Calculated properties

Task: estimate the r2SCAN + spin-orbit coupling result for LaPdSb [P63/mmc] (r2SCAN structure) (remark: without dispersion, so weakly bound layers or chains may lie too far apart).
Answer: ρλ along the a axis at constant λ 116 ×10⁻¹⁶ Ω m², ρ₀λ product along c (constant mean free path approximation) 343 ×10⁻¹⁶ Ω m² and product of bulk resistivity and electron mean free path ρ_0λ (constant λ, conductivity averaged over directions) 149 ×10⁻¹⁶ Ω m²

Task: estimate the PBEsol ΔSCF on r2SCAN+rVV10 geometries result for a C atom (bonded to 2 F and C, and to Mo of the surface; one of 2 alike) of intact adsorbed hexafluorobutadiene on Mo(110)-(2×1) with 0.5 ML of O in threefold hollow sites (surface concentration Γ = 0.89 nm⁻²) (remark: its lab check passed, but had no case like this; a bond of the surface opens).
Answer: BE(C 1s) relative to the Fermi edge with single-line experimental calibration 287.70 eV

Task: estimate the transition-state theory on rev-vdW-DF2//r2SCAN+rVV10 result for the reaction Mo(CO)6 → MoC6O6* (in which its C bonds to the surface's O) on hydroxylated monoclinic ZrO2 (-111) surface with a bridging OH density of 4.5 nm⁻² (A = 1.33 nm², P = 10 Pa) (remark: this method missed its lab check on sticking probabilities; the product can fall back, so it assumes a further step that takes 1 s; with estimated vibrations).
Answer: log10 of the site-normalized net reaction rate in s⁻¹ at 150 °C, with competing channels neglected -10.2, log10 of the site-normalized net reaction rate in s⁻¹ at 250 °C, with competing channels neglected -10.9, log10 of the site-normalized net reaction rate in s⁻¹ at 350 °C, with competing channels neglected -11.3 and log10 of the site-normalized net reaction rate in s⁻¹ at 450 °C, with competing channels neglected -11.6

Task: estimate the rev-vdW-DF2 result for substitutional O at the B site with an adjacent H adatom in a freestanding h-BN monolayer (remark: the same atoms are lower as another defect; depends on the cell's size; not checked against measurements).
Answer: binding energy E_b (energy released on pairing) for neutral pair from neutral constituents 4.77 eV

Q: What does LAK + Boltzmann transport with a constant mean free path give for CaZn11 [I4_1/amd] (r2SCAN lattice parameters and atomic positions) (remark: not checked against measurements)?
A: The transverse orbital magnetoresistance Δρ/ρ at Bλ = 100 T nm (averaged over three axes) is 3.2 %, the transverse orbital magnetoresistance Δρ/ρ at Bλ = 1000 T nm (averaged over three axes) is 56 %, the longitudinal Lorentz-force magnetoresistance Δρ/ρ_0 (three-axis mean, B × mean free path = 100 T nm) is 1.6 % and the longitudinal Lorentz-force magnetoresistance Δρ/ρ_0 (three-axis mean, B × mean free path = 1000 T nm) is 18 %.

Task: estimate the LDA result for perovskite SrTiO3:La,Al (4 La_Sr + 4 Al_Ti per 8 f.u.) (one quasi-random structure, cell and atomic positions fully optimized) (remark: not checked against measurements).
Answer: relative energy ΔE referenced to 0.5 perovskite SrTiO3 and 0.5 perovskite LaAlO3 47.5 meV per formula unit

Task: estimate the r2SCAN+rVV10 result for the reaction [C5H9O2]* + MoCl5 → Cl* + [C5H9O2]MoCl4 at a full inhibitor layer of pivalic acid (bound by tBuCOOH + OH* → C5H9O2* + H2O; 2.8 per nm²) on amorphous SiO2 film surface with an areal OH density of 4.1/nm² (surface cell area 1.45 nm²) (remark: not checked against measurements; an unconfirmed saddle; one patch of a glass that a learned potential made; the slab has a lower form).
Answer: ΔE_TS (vs. separated reactants) 0.12 eV and ΔE‡ (from the adsorbed state) 1.05 eV

Task: estimate the PBEsol (partly with r2SCAN force constants) + T-matrix and Boltzmann transport result for chlorine in an interstitial position (Cl_i) in diamond cubic silicon (+1 charge state, excluding phonon scattering by free carriers) (remark: the same calculation in r2SCAN missed its lab check on dopants that give free carriers; from a small supercell, whose images affect the defect strongly; rough, as an atom is too loosely held to be harmonic).
Answer: defect concentration giving Δκ_L/κ_L,0 = −10% at 300 K 8.6e+18 per cm³ and defect concentration giving Δκ_L/κ_L,0 = −50% at 300 K 1.8e+20 per cm³

Q: What does RPBE//rev-vdW-DF2 give for the reaction Mo(N(CH3)2)* → Mo(CH3NCH2)* + H* on Si-terminated tetragonal MoSi2(112) (remark: this method puts whole depositions too far uphill)?
A: The ΔE_r (each adsorbed species calculated separately) is -0.18 eV.

Task: estimate the scalar-relativistic r2SCAN result for the strontium–lanthanum neutral-atom pair in isolation (pair potential normalized to the Coulomb repulsion of the bare nuclei, lowest electronic state obtained) (remark: not checked against measurements; r2SCAN's free La atom has a configuration that isn't the lowest in CCSD(T)).
Answer: screening function φ(3 Å) -5.01e-05

Q: What does PBEsol + Landauer transport give for H at the asymmetric 31° grain boundary (-5 -3 4)/(-3 2 1) in θ-CuAl2 (lowest arrangement found, 3.63 solute atoms per nm²) (remark: the same calculation in r2SCAN missed its lab check on pure metals' clean boundaries)?
A: The added area-specific resistance vs. the undoped boundary is 0.167 fΩ m², the resistance–area product (RA) is 1.10 fΩ m², the mean reflection coefficient for electrons arriving from the (-5 -3 4) grain is 52.6 %, the mean reflection coefficient for electrons arriving from the (-3 2 1) grain is 51.1 % and the Landauer conductance per unit area is 0.4717 ×10¹⁵ S/m².

Q: What does transition-state theory on optB88-vdW//r2SCAN+rVV10 (no better than guessing on published processes) give for the initial uptake of tricarbonyl(2,3-dimethylbutadiene)ruthenium with no inhibitor on bare Mo(110) versus methylated amorphous SiO2 (a model of SiOCH), with 2.8 Si-CH3 and 1.4 OH per nm² (precursor partial pressure 10 Pa) (remark: r2SCAN+rVV10 missed its lab check on sticking probabilities; first steps on ideal surfaces, not a film's selectivity; one patch of a glass that a learned potential made; the slab may have a lower form; this approach missed its lab check on selectivity; uptake on Mo(110) may be too high; uptake on SiOCH may be too low)?
A: The base-10 logarithm of the uptake rate on Mo(110) relative to SiOCH at 150 °C is 10.5.

Q: What does r2SCAN+rVV10 give for a 6-atom Ag cluster on bare GaAs(110) (lowest form found, unreacted with the surface) (remark: this method missed its lab check; a larger cell may hold a lower, longer shape; the flat form isn't level)?
A: The −E_form per atom of the adsorbed cluster, relative to isolated adatoms (positive = stable) is 0.57 eV, the energy to remove one atom from the cluster as an isolated adatom is 0.91 eV, the energy per atom relative to the bulk metal is 0.73 eV, the E_bind per atom, free-atom reference (positive = stable) is 2.44 eV, the ΔE of fission into supported clusters of size 4 and 2 is 0.35 eV and the ΔE of fission into supported clusters of size 3 and 3 is 0.76 eV.

Task: estimate the rev-vdW-DF2 result for Cl in place of one Ni atom 2.0 Å below the ferromagnetic Ni(111) surface.
Answer: h_Cl above the clean-surface top atomic plane -2.29 angstrom, off-centre displacement of the chlorine atom 0.33 angstrom, closest chlorine–nickel contact distance 2.26 angstrom, net charge on chlorine (Bader partitioning) -0.48 e, change in the slab's magnetic moment -0.9 μB and largest atomic displacement in the host lattice 0.15 angstrom

Task: estimate the r2SCAN + Boltzmann transport with a constant mean free path result for LaCoAl4 [Pmma] (r2SCAN structure, axes b < c < a) (remark: this method missed its lab check; a component's sign depends on the scattering that is assumed; the bands' parts of the mean Hall coefficient nearly cancel, so unequal scattering could change even its sign).
Answer: ordinary low-field Hall coefficient R_H for B ∥ a at 295 K (negative for electrons) -4.99 ×10⁻¹⁰ m³/C, ordinary Hall coefficient R_0 at 295 K in a weak field parallel to b (negative for electron-like carriers) 3.50 ×10⁻¹⁰ m³/C, low-field ordinary Hall coeff. (295 K, B ∥ c, n-type negative) 7.24 ×10⁻¹⁰ m³/C and orientation-averaged normal Hall coefficient at 295 K (low field, negative for n-type conduction) 1.92 ×10⁻¹⁰ m³/C

Task: estimate the r2SCAN+rVV10 result for one Ne atom on free-standing monolayer h-BN with a four-atom hole (one N and its three neighbours) whose 6 rim atoms each carry one H (at the transition state for passing through).
Answer: maximum displacement d_max of any atom in the sheet 0.19 angstrom, substrate deformation energy 0.08 eV and total magnetic moment 0.00 Bohr magnetons